{"compound": "NdAuAs2", "space_group": "Pnma", "system": "element: Au", "method": "DFT-r2SCAN", "average Au 4f7/2 screening shift [eV]": 0.20}